optB88-vdW predicts that SnC (space group F-43m) (on the lattice of TiC) has a bulk modulus of 293 GPa.
rSCAN predicts that a sheet of GeSb2Te4 (remark: doubtful) has an electron affinity of 4.24 eV.
DFT (PBE) gives TiTa2NbO8 (space group Cmm2) a volume of 11.7 Å³/atom.
PET-OMat-S (machine-learned potential) gives Al2NP (space group R3m) a volume of 15.2 Å³/atom.
PBE+D3(BJ) predicts that BiTeI (space group P6_3mc) has a density of 6.892 g/cm³, a mean distance to the nearest neighbour of 3.119 Å, a lattice constant a of 4.335 Å, a lattice constant c of 13.72 Å and a mean distance from the I site to its 3 nearest neighbours of 3.276 Å. Measurements on BiTeI (P3m1) find a density of 6.91 g/cm³ (experimental density).
rev-vdW-DF2 gives NiWS3Se (space group P3m1) (at 3 GPa) a volume of 16.8 Å³/atom.
vdW-DF-C09 gives Hf2ZrSnO8 (space group P1) (+2.4% uniaxial strain along [001]) an energy relative to the unstrained cell of 4.641 meV/atom and a uniaxial stress, positive in tension of 5.174 GPa.
rev-vdW-DF2 gives ZrGeCl6 (space group P-31m) a calculated band gap of 2.43 eV.
HSE06@PBE gives AgHF2 (space group R-3m) (at 4 GPa) a calculated smallest direct gap of 3.657 eV.
DFT (PBEsol) predicts that Sn3Ge3N8 (space group Pm) (-0.75% biaxial strain in the (001) plane) has a lattice constant a of 8.094 Å, a lattice constant b of 3.230 Å, a lattice constant c of 8.347 Å, a density of 5.844 g/cm³, a mean distance to the nearest neighbour of 1.908 Å and a shortest distance from Sn to its first shell of neighbours of 1.981 Å.
DFT (PBE) predicts that GeSnO3 (space group Pm-3m) has a volume of 13.3 Å³/atom.
DFT (PBEsol) gives ordered Hf0.25Ti0.75S2 (space group Cm) a formation energy of -1.27 eV/atom.
DFT (PBE) predicts that VZrS2Se2 (space group P-3m1) has a net magnetic moment of 0.18 μB/atom.
DFT (PBEsol) gives BaCaTi2O6 (space group P4/mmm) (+1.5% biaxial strain in the (001) plane, other dimensions held) an energy relative to the unstrained cell of 6.673 meV/atom and a mean in-plane stress, positive in tension of 6.120 GPa.
MACE-MPA-0 (machine-learned potential) gives ordered Si0.5Ge0.5 (space group R-3m) a lowest optical phonon at the zone centre (negative if imaginary) of 84.60 cm⁻¹.
MACE-MPA-0 (machine-learned potential) predicts that NiHfTa2O8 (space group P2) has a shear modulus (Hill average) of 70.61 GPa, a Young's modulus (Hill average) of 186.2 GPa, a Poisson's ratio (Hill average) of 0.318, a longitudinal speed of sound in a polycrystal of 5.574 km/s, a transverse speed of sound in a polycrystal of 2.879 km/s and an elastic Debye temperature of 421.4 K.